{"formula": "Fe₃Co₄Ge₂", "sg": "P-3m1", "xc": "DFT (r2SCAN)", "cell parameter a [Å]": 4.019, "lattice constant c [Å]": 7.474}
{"formula": "TbRu3B2", "sg": "P6/mmm", "case": "O substituting for B, 8.33% O", "xc": "DFT (PBEsol)", "cell parameter a [Å]": 5.455, "lattice constant c [Å]": 2.971, "mean dopant–neighbour distance over the 6 closest atoms [Å]": 2.142, "relative variation of the volume per atom [%]": -0.065}
{"formula": "PdNiZn₅", "sg": "P4/mmm", "case": "Al at the Ni position (Al_Ni), sublattice concentration 1/4", "xc": "DFT (PBEsol)", "cell parameter a [Å]": 4.109, "lattice constant c [Å]": 5.923, "mean dopant–neighbour distance over the 8 closest atoms [Å]": 2.513, "relative variation of the volume per atom [%]": 2.219}
{"formula": "BaYMnS4", "sg": "P21/m", "case": "Cs substituting for Ba, 1 in 4", "xc": "DFT (PBEsol)", "cell parameter a [Å]": 6.421, "b-axis lattice constant [Å]": 6.156, "lattice constant c [Å]": 8.605, "mean dopant–neighbour distance over the 8 closest atoms [Å]": 3.337, "relative variation of the volume per atom [%]": 1.901}